At the r2SCAN+rVV10//rev-vdW-DF2 level, the reaction Ru(chd)(CO)3* → Ru(cyclo[CH2CHCHCHCHCH])(CO)3* + H* on Al-terminated RuAl(100) precovered with 14.9 Al per nm² (1.61 nm² cell, chd: 1,3-cyclohexadiene) (remark: the same calculation in rev-vdW-DF2 missed its lab check on clean surfaces' barriers; the surface itself rearranges; the layer is metastable) shows a transition-state energy relative to the adsorbed reactant of 1.78 eV.
At the r2SCAN with a full core hole level, an O atom (neighbours Zn at 1.88 Å (which has 4 O), Zn at 1.98 Å (4 O), Zn at 2.01 Å (4 O), In at 2.27 Å (5 O)) in In-Ga-Zn oxide (amorphous, 1:1:2 metal atomic ratio) (melt-quench model no. 7, without defects, 1 eV smearing, energy calibration from the experimental ZnO peak position) (remark: such values missed their lab check; a learned potential made the glass) shows an oxygen K-edge absorption peak energy (5th of 5 peaks) of 546.9 eV.